Calculated properties

O interstitial near the amorphous Al2O3/amorphous In3GaZn2O8 interface, inside the amorphous Al2O3 film, 5.0 Å off interface 2, 0 state bonded to 2 aluminum and 1 oxygen, -2 state bonded to 3 aluminum by HISS (remark: one site in one model; shallow levels aren't counted; its depth differs with its charge) => thermodynamically stable charge state with E_F at the valence band maximum of amorphous In3GaZn2O8 0.00 e, stable charge q with the Fermi energy at the amorphous In3GaZn2O8 conduction-band edge -2 e
substitutional Cu on an In site near the amorphous HfO2/amorphous In3GaZn2O8 interface, site in the amorphous In3GaZn2O8 film, 0.6 Å off interface 2, CN = 6 (O) by HISS (remark: one site in one model; shallow levels aren't counted; includes a wider rearrangement of the stack; a broken-symmetry spin state) => thermodynamically stable charge state with E_F at the valence band maximum of amorphous In3GaZn2O8 2 e, stable charge q with the Fermi energy at the amorphous In3GaZn2O8 conduction-band edge -1 e